Computed values

SOGGA run on Ta2Nb2CN3 (space group P-3m1) finished: average DOS within approximately ±0.4 eV of the Fermi level = 0.360 states/eV per atom, G_VRH = 154.7 GPa, VRH Young's modulus = 401.3 GPa, elastic stiffness coefficient c11 = 509.8 GPa, elastic stiffness coefficient c12 = 173.9 GPa, elastic stiffness coefficient c13 = 276.6 GPa
HSE06 hybrid DFT run on HgZn2S2Se (space group P3m1), substitutional Al impurity at the Hg site, sublattice concentration 1/4 finished: theoretical width of the largest electronic gap close to EF = 1.738 eV, theoretical electronic gap between occupied and empty levels = 0.000 eV
PBEsol+D3(BJ) run on Mg3ZnS4 (space group P-43m), Se substituting for S, 1 in 16 finished: theoretical width of the largest electronic gap close to EF = 2.883 eV, theoretical electronic gap between occupied and empty levels = 2.883 eV
r2SCAN meta-GGA run on MnNiP (space group P4/nmm), (001) surface, 11.6 Å film finished: theoretical electronic band gap = 0.0 eV
DFT (PBEsol) run on Y3Si4 (space group Cmcm) finished: average DOS within approximately ±0.4 eV of the Fermi level = 0.385 states/eV per atom
DFT (PBEsol) run on Ti2Pd2Au2InAl (space group P-4m2), neutral Al-on-Pd antisite, 32-atom supercell, referenced to the pure elements finished: energy of formation = 1.2 eV
DFT-LDA run on V6PtNi (space group Pm-3) finished: average DOS within approximately ±0.4 eV of the Fermi level = 1.301 states/eV per atom
DFT-LDA run on Zr2ZnAl (space group I4/mmm), (100) surface, 10.7 Å film (remark: doubtful: it includes the strain energy of another functional's geometry) finished: surface energy per unit area = 2.0 J/m2
PET-OMat-S (machine-learned potential) run on WCr8 (space group I4/mmm) finished: formation enthalpy = 0.0 eV per atom
r2SCAN meta-GGA run on BaNbRhO6 (space group P312) finished: maximum site-projected spin moment = 0.999 Bohr magnetons
rMS-RPBEl run on HfPd2Sn, (110) film, ~9 Å thick finished: average DOS within approximately ±0.2 eV of the Fermi level = 0.573 states/eV per atom
DFT-LDA run on monoclinic yttrium niobate, substitutional C impurity at the O site (4-fold site), sublattice concentration 1/16 finished: total spin moment ms of the cell = 2 Bohr magnetons, maximum site-projected spin moment = 0.675 Bohr magnetons
BEEF-vdW run on KNbO3 (space group Fd-3m), Hf substituting for Nb, 1 in 8 (remark: doubtful: it includes the strain energy of another functional's geometry) finished: substitution energy = 0.1 eV
r2SCAN meta-GGA run on LaPdMnGe2 (space group I-4m2), neutral Mn vacancy defect, 25-atom supercell, referenced to the pure elements finished: energy of formation = 1.2 eV
HSE12s run on Ba2CuAuO4 (space group P4/mmm), neutral Cu self-interstitial, 32-atom simulation cell (remark: doubtful) finished: total spin moment ms of the cell = 3.011 Bohr magnetons
DFT (PBEsol) run on TaNb2Mo3 (space group Cmmm), (010) surface plane, 4.6 Å slab finished: electron work function = 4.6 eV
DFT (PBEsol) run on KHTe (space group P1) finished: lattice constant a = 5.547 Å, lattice parameter b = 5.561 Å, c lattice constant = 6.269 Å
HSE12s run on AcOBr (actinium oxybromide) (space group P4/nmm), (100) surface plane, 10.7 Å slab finished: theoretical direct band gap = 4.833 eV
DFT (PBEsol) run on Ba3Au (space group R-3m), (11-20) surface, 9.2 Å film finished: average DOS within approximately ±0.2 eV of the Fermi level = 1.502 states/eV per atom
HSEsol run on Al5As2Sb3 (space group Cm), substitutional P impurity at the Sb site (site 2 of 2), sublattice concentration 1/9 finished: theoretical width of the largest electronic gap close to EF = 1.472 eV, theoretical electronic gap between occupied and empty levels = 1.472 eV
r2SCAN meta-GGA run on ZnAs4 (space group P21/c) finished: volume = 22 Å³/atom
DFT (PBEsol) run on Fe6AlSi5 (space group Immm), (001) surface plane, 11.7 Å slab finished: average nearest-neighbor distance ⟨dNN⟩ = 2.361 Å, slab thickness between the outermost nuclei = 9.939 Å, shortest interatomic contact = 2.345 Å
BEEF-vdW run on Sc3SiN (space group P4/mbm), (100) surface plane, 12.1 Å slab (remark: doubtful: it includes the strain energy of another functional's geometry) finished: surface energy per unit area = 1.4 J/m2
r2SCAN meta-GGA run on Pd4NiCuSn2 (space group Pmmm), substitutional Ag impurity at the Ni site, sublattice concentration 1/4 finished: average DOS within approximately ±0.4 eV of the Fermi level = 0.407 states/eV per atom